According to HSE06 on r2SCAN geometries, a Ga atom (bonded to 4 O; 3.31 Å from the defect) at interstitial H (charge +1; as a hydroxyl; nearest metals Zn at 2.5 Å, Zn at 2.6 Å, Ga at 3.3 Å, Zn at 3.4 Å and In at 3.4 Å) in reduced-density amorphous InGaZnO$_{4}$ (ρ = 5.24 g cm⁻³) (remark: such values missed their lab check; a learned potential made the glass; includes a lasting rearrangement of the glass) has a quadrupole coupling C_Q of ⁷¹Ga of 11.9 MHz.
At the DFT (PBEsol) level, an anatase cell of 16 TiO$_{2}$ units with 1 Y and 1 P occupying Ti positions (most stable configuration found, fully relaxed, Pm symmetry, ideal anatase axes, a ≤ b) (remark: the same calculation in PBEsol on the r2SCAN+rVV10 structure missed its lab check) shows an optical permittivity along a of 6.51, an optical permittivity along b of 5.88 and an optical permittivity along c of 5.54.
According to HSE06 hybrid DFT, C at the Sr position (CSr) in ferroelectric SBT (remark: a further charge may be stable) has a highest stable charge of 2 e and a lowest stable charge of 0.00 e.
At the harmonic transition-state theory on RPBE//rev-vdW-DF2 level, SiBrN(CH$_{3}$)$_{2}$(ads) → N(CH$_{3}$)$_{2}$(ads) + SiBr(ads) on Mo$_{5}$Si$_{3}$(110) with Si termination shows a log10 of the forward rate constant in s⁻¹ (200 °C) of 1.7, a log10 of the forward rate constant in s⁻¹ (300 °C) of 3.4, a log10 of the forward rate constant in s⁻¹ (400 °C) of 4.7 and a log10 of the backward rate constant in s⁻¹ (300 °C, per site at unit coverages) of 2.7.
According to r2SCAN+rVV10, a shorted metal-ferroelectric-metal structure of Pca2_1 Hf$_{0.5}$Zr$_{0.5}$O$_{2}$(111) with Ru(0001) as top and bottom electrodes (6 cation planes thick, ordered alloy, hcp Ru strained to fit the film, single domain, polarization counted from cubic fluorite, with Ga in place of all the outermost cations and 1/2 O removed for each outermost cation at its top interface, polarized away from the top interface, planes counted from the interface that the polarization points away from) (remark: not checked against measurements) has a density of states at the Fermi level in cation plane 1 of 0.049 per eV per cation, a density of states at the Fermi level in cation plane 2 of 0.0042 per eV per cation, a density of states at the Fermi level in cation plane 3 of 0.00020 per eV per cation, a density of states at the Fermi level in cation plane 4 of 0.00032 per eV per cation, a density of states at the Fermi level in cation plane 5 of 0.0056 per eV per cation and a density of states at the Fermi level in cation plane 6 of 0.12 per eV per cation.
According to ωB97M-V/SMD//B3LYP-D4, the NH$_{3}$-mediated oxidation of the Ge-H linkage of cluster Ge(SiH$_{3}$)$_{3}$-H (SiGe model) by H$_{2}$O$_{2}$ in H2O (one-step oxidation by 1 molar preassociated etchant with 3 added explicit waters) (remark: this method missed its lab check; B3LYP-D4 and ωB97M-V disagree, so the saddle may be misplaced; probably too high, as this functional overestimates saddles with a long O-O bond; ωB97M-V's barriers for Ge and SiGe are far above those from measured etch rates) has a Gibbs energy barrier at 25 °C (largest rise from the reactants or any minimum reached first) of 152.2 kJ/mol and a log10 of the Eyring rate per bond in s⁻¹ (25 °C, 1 mol/L of preassociated etchant) of -13.9.
At the r2SCAN+rVV10 level, a (0001)-cut slab of B4 (wurtzite, P63mc) GaN with 7 cationic layers and vacuum on both sides (2×2 in-plane supercell, A = 35 Å², 3 OH⁻ added to the positive termination and an equal number of H⁺ to the negative one) (remark: not checked against measurements) shows a spacing between cation layers 1 and 2 (counted from the polarization's positive face) of 2.811 Å, a spacing between cation layers 2 and 3 (counted from the polarization's positive face) of 2.586 Å, a spacing between cation layers 3 and 4 (counted from the polarization's positive face) of 2.593 Å, a spacing between cation layers 4 and 5 (counted from the polarization's positive face) of 2.592 Å, a spacing between cation layers 5 and 6 (counted from the polarization's positive face) of 2.592 Å and a spacing between cation layers 6 and 7 (counted from the polarization's positive face) of 2.598 Å.
According to ωB97M-V without VV10//ωB97X-D3(BJ), gaseous CoCp(py) (name: (cyclopentadienyl)(pyridine)cobalt) (remark: not checked against measurements) has a mean static electronic polarizability of 23.0 Å³.
At the harmonic transition-state theory on r2SCAN+rVV10//rev-vdW-DF2 level, the dissociation of AlH(CH$_{3}$)$_{2}$* into AlH(CH$_{3}$)* and CH$_{3}$* on the Al-terminated RuAl(100) slab precovered by CO at 11.2 per nm² (in-plane cell area 1.07 nm²) (remark: the same calculation in rev-vdW-DF2 missed its lab check on clean surfaces' barriers; an adsorbed state may be short-lived; the layer rearranges into a higher form than its reference, and a lower one may exist; the barrier may be too low, as DFT didn't follow the whole path) shows a log10 of the forward rate constant in s⁻¹ (200 °C) of -6.6, a log10 of the forward rate constant in s⁻¹ (300 °C) of -3.5 and a log10 of the forward rate constant in s⁻¹ (400 °C) of -1.4.
According to LAK on r2SCAN geometries, an O atom (bonded to 3 In and 1 Ga at 1.89 to 2.44 Å) in amorphous In-Ga oxide (In:Ga = 2:1) (defect-free, quenched sample 7) (remark: such values missed their lab check; a learned potential made the glass; the sign means little, as η is near 1) has a quadrupole coupling C_Q of ¹⁷O of -2.29 MHz.
According to r2SCAN+rVV10, aluminum and phosphorus co-doped tetragonal-phase Hf$_{0.5}$Zr$_{0.5}$O$_{2}$ (P42/nmc), at 6.25% and 6.25% of cation sites, respectively (stress-free, Hf$_{14}$Zr$_{14}$Al$_{2}$P$_{2}$O$_{64}$ SQS supercell, one configuration) (remark: not checked against measurements; the tetragonal cell is distorted, and is tetragonal only on average) has a shortest edge of the pseudocubic cell of 5.032 Å, a middle edge of the pseudocubic cell of 5.061 Å and a longest edge of the pseudocubic cell of 5.197 Å.
According to binary-encounter-Bethe (BEB) theory on G0W0 levels//ωB97X-D3(BJ), gaseous SiCl3(dmp) (name: trichloro(3-dimethylaminopropyl)silane) (remark: not checked against measurements) has an electron energy at the peak of the ionization cross section of 71 eV.